Within RPBE//rev-vdW-DF2, dissociation of adsorbed CH2CH into C2H2* and H* on Si-terminated t-WSi2(112) (tetragonal) (remark: not checked against measurements) is found to have a reaction energy E_rxn, non-interacting separate adsorbates of 0.10 eV.

the reaction Ni(tmeda)Cl2* + AlCl3* → Ni(tmeda)Cl* + AlCl4* on Al/Ni-terminated NiAl(110) (tmeda: tetramethylethylenediamine) was studied in RPBE//rev-vdW-DF2 (remark: this method puts whole depositions too far uphill), where its reaction energy E_rxn, non-interacting separate adsorbates equals -0.41 eV.

The reaction Hf(NEtMe)4 → Hf(NEtMe)3* + NEtMe* (Hf(NEtMe)4 = tetrakis(ethylmethylamido)hafnium) on amorphous WO3 with 4.1 OH per nm² (a model of tungsten's native oxide) (1.46 nm² cell) was studied in rev-vdW-DF2//r2SCAN+rVV10 (remark: not checked against measurements; one patch of a glass that a learned potential made), where its reaction energy with the products still adsorbed and the surface annealed, referenced to the separated reactants equals -2.03 eV.

The reaction NH2* + H* → NH3(g) (recombinative desorption) at two neighbouring top atoms (In-NH2 and Ga-H) on (0001) surface of GaN, hydrogen-terminated away from the reaction site (75% H coverage of the top-layer atoms, lateral cell area 1.05 nm²) was studied in HSE06-D3(BJ)//r2SCAN+rVV10 (remark: not checked against measurements; the surface rearranged as it relaxed), where its net reaction energy to the desorbed, separated products equals 2.15 eV, its surface reaction energy excluding product desorption equals 0.25 eV and its energy needed to release the adsorbed product into the gas phase equals 1.91 eV.

Within r2SCAN+rVV10, the reaction SiMe3(NMe2) → SiMe3* + NMe2* (SiMe3(NMe2) = (dimethylamino)trimethylsilane) on clean (110) surface of molybdenum (supercell area of 1.12 nm²) (remark: not checked against measurements) is found to have a ΔE_r for forming the adsorbed products from the non-interacting reactants of -2.42 eV.

Within optB88-vdW//rev-vdW-DF2, the cleavage of cyclo[C(CH2CH3)(SiH2)CHCHCHCH]* into (EtCp)* and SiH2* on the Si-terminated (011) facet of IrSi (cell edges b < a < c) (remark: not checked against measurements) is found to have a reaction energy E_rxn, non-interacting separate adsorbates of 0.00 eV.

The ligand transfer F* + AlCl(CH3)2 → CH3* + AlFCl(CH3), which hands CH3 to a top Hf atom (originally bonded to 5 F and 3 O) on fluorinated (-111) facet of m-HfO2 carrying 18.3 F per square nanometre (cell area 1.31 nm²) was studied in HSE06-D3(BJ)//r2SCAN+rVV10 (remark: not checked against measurements; other bonds change too; the starting site has a lower form; the surface is metastable, as it has a lower form), where its reaction energy at infinite separation of both reactants and products equals 0.31 eV, its reaction energy with products still adsorbed, relative to the separated reactants equals -1.21 eV and its energy of the desorbed gaseous product relative to its adsorbed state equals 1.51 eV.

the reaction CH3C(CH3)CHC(CH3)CH3* → Hdmpd* + H* on Ru(0001) (Hdmpd: 2,4-dimethyl-1,3-pentadiene) was studied in r2SCAN+rVV10//rev-vdW-DF2 (remark: not checked against measurements), where its reaction energy E_rxn, non-interacting separate adsorbates equals -0.61 eV.

Within rev-vdW-DF2, CN dissociation (CN* → C* + N*) on Rh(111) with atomic carbon preadsorbed at 4.0 nm⁻² (A = 1.01 nm²) (remark: not checked against measurements; the layer rearranges into a higher form than its reference, and a lower one may exist) is found to have a reaction energy E_rxn, non-interacting separate adsorbates of 0.25 eV.

Within r2SCAN+rVV10, the reaction O-[C3H9Si]* + Ru(EtCp)2 → O-Ru(EtCp)* + [C3H9Si]EtCp (Ru(EtCp)2 = bis(ethylcyclopentadienyl)ruthenium) at a full inhibitor layer of (dimethylamino)trimethylsilane (bound by SiMe3(NMe2) + H* → SiC3H9* + C2H7N; 3.9 per nm²), less one molecule per cell, on amorphous Ta2O5 with 4.7 OH per nm² (1.27 nm² cell) (remark: not checked against measurements; one patch of a glass that a learned potential made; the slab has a lower form) is found to have a ΔE_r for forming the adsorbed products from the non-interacting reactants of 2.05 eV and a reaction energy including product desorption, relative to the separated reactants of 2.94 eV.

Within r2SCAN+rVV10, the reaction C8H17S* → C8H17* + S* at a full inhibitor layer of 1-octanethiol (bound by OctSH → C8H17S* + ½ H2; 6.1 per nm²) on clean (111) surface of copper (supercell area of 1.48 nm²) (remark: this method missed its lab check on layers' densities and losses; the products may lie far above their lowest places) is found to have a reaction energy with products adsorbed of 1.44 eV.

Within HSE06-D3(BJ)//r2SCAN+rVV10, the reaction N-H* + SiH3(NiPr2) → N-SiH2(NiPr2)* + H2 (SiH3(NiPr2) = (diisopropylamino)silane) on a-Si3N4 with an areal density of 4.3 per nm² for NH2 and 4.3 per nm² for NH (supercell area of 1.16 nm²) (remark: not checked against measurements; its edge-sharing tetrahedra may be unusually reactive; one patch of a glass that a learned potential made; the slab has a lower form) is found to have a ΔE_r for forming the adsorbed products from the non-interacting reactants of -0.97 eV, a reaction energy including product desorption, relative to the separated reactants of -0.91 eV, an E(separated products) − E(separated reactants), with the surface annealed of -1.17 eV and an energy cost of desorbing the volatile by-product of 0.06 eV.

The reaction H* + H* → H2(g) (recombinative desorption) at neighbouring atoms of two dimers in one row (Ge-H and Ge-H) on H-covered Ge(001)-2×1 doped with a single Sb atom at the first atom's dimer-partner site (no Sb–H bond, A = 2.56 nm²) was studied in rev-vdW-DF2//r2SCAN+rVV10 (remark: not checked against measurements), where its net reaction energy to the desorbed, separated products equals 1.12 eV, its surface reaction energy excluding product desorption equals 1.06 eV and its energy needed to release the adsorbed product into the gas phase equals 0.06 eV.

The reaction C2H5* → H* + C2H4(g) (β-hydride elimination; the group's β H atom goes to a surface P atom that is bonded to its site) at the two atoms of one dimer (Ga-C2H5 and bare P) on otherwise clean GaP(001)-2×4 with mixed dimers (2.36 nm² cell) was studied in r2SCAN+rVV10 (remark: not checked against measurements), where its net reaction energy to the desorbed, separated products equals 1.08 eV, its surface reaction energy excluding product desorption equals 0.74 eV and its energy needed to release the adsorbed product into the gas phase equals 0.35 eV.

Within RPBE//r2SCAN+rVV10, the reaction Sn(NMe2)4 → Sn(NMe2)3* + NMe2* (dissociative adsorption) on adsorbate-free TiN(100) (surface supercell of 1.16 nm²) (remark: not checked against measurements) is found to have a reaction energy ΔE, separated reactants → product of -0.50 eV and an energy of reaction from isolated reactants to product, at the best site identified of -0.77 eV.

Within rev-vdW-DF2, the cleavage of adsorbed CH3CH2CH2 into adsorbed CH3CHCH2 and one H adatom on the Si-terminated (021) face of TiSi2 in the C49 structure (lattice constants ordered a < c < b) (remark: not checked against measurements) is found to have a reaction energy E_rxn, non-interacting separate adsorbates of 0.35 eV.

silicon loss from adsorbed SiCH3 (SiCH3* → CH3* + Si*) on the Co/Si-terminated CoSi(100) slab was studied in RPBE//rev-vdW-DF2 (remark: not checked against measurements), where its reaction energy E_rxn, non-interacting separate adsorbates equals 0.33 eV.

Within r2SCAN+rVV10, the reaction MoF6 → MoF5* + F* at a full inhibitor layer of trimethoxy(propyl)silane (bound by Si(nPr)(OMe)3 + H* → SiC5H13O2* + CH4O; 2.8 per nm²) on amorphous SiO2 film surface with an areal OH density of 4.1/nm² (supercell area of 1.45 nm²) (remark: not checked against measurements; includes a rearrangement of the surface; one patch of a glass that a learned potential made; the slab has a lower form) is found to have a ΔE_r for forming the adsorbed products from the non-interacting reactants of -0.07 eV.

Within r2SCAN on r2SCAN+rVV10 geometries, the reaction Si-CH3 + HBr → Si-Br + CH4 of one molecule with one Si-CH3 bond in Si27C18O45H54 model of organosilicate glass (SiCOH) with a methyl-to-silicon ratio of 2:3 (a single typical 1.85 Å bond between the attacked Si (bound to 3 O, 1 C) and the leaving C (bound to 3 H, 1 Si, angles to the bond 108°, 112°, 113°)) (remark: the same calculation in r2SCAN+rVV10 missed its lab check on reaction energies; the glass is a bond-switching model) is found to have a reaction energy ΔE (from the isolated molecule and bare glass, byproduct released as gas, negative if favorable) of -0.97 eV.

the reaction SiF3* → SiF2* + F* on Si-terminated Mo5Si3(110) was studied in optB88-vdW//rev-vdW-DF2 (remark: not checked against measurements), where its reaction energy E_rxn, non-interacting separate adsorbates equals 0.24 eV.

Within r2SCAN+rVV10, the reaction O-H* + HfCl4 → O-HfCl3* + HCl at a full inhibitor layer of (dimethylamino)trimethylsilane (bound by SiMe3(NMe2) + H* → SiC3H9* + C2H7N; 3.0 per nm²) on hydroxylated m-ZrO2(-111) surface (4.5 bridging OH/nm²) (supercell area of 1.33 nm²) (remark: not checked against measurements; the separated products may be too high) is found to have a reaction energy including product desorption, relative to the separated reactants of 1.97 eV.

Within RPBE//r2SCAN+rVV10, the reaction RuCp2 → Ru(C5H5)* + C5H5* (RuCp2 = bis(cyclopentadienyl)ruthenium) on clean (110) surface of tungsten (supercell area of 1.13 nm²) (remark: not checked against measurements) is found to have a ΔE_r for forming the adsorbed products from the non-interacting reactants of -2.34 eV.

The etch step (*O)2(*SiH)SiH + H(g) → (*O)(*SiH)SiH2 + *O• (H• breaking the Si-O back bond, from the Si side; O inserted in two of its back bonds) on silicon (100)-(2×1) with a single hydrogen on each dimer atom (cell area 1.18 nm²) was studied in r2SCAN+rVV10 (remark: not checked against measurements; other bonds change too), where its ΔE_rxn (separated reactants → product) equals -1.75 eV.

Within r2SCAN+rVV10, the ligand transfer O* + TiF4 → O-TiF3* + F*, which hands F to a top Zn atom (originally bonded to 3 O) on unmodified (10-10) surface of B4-type (wurtzite) ZnO (cell area 1.34 nm²) (remark: not checked against measurements; the ligand ends on another atom) is found to have a ΔE_rxn (separated reactants → product) of -2.43 eV.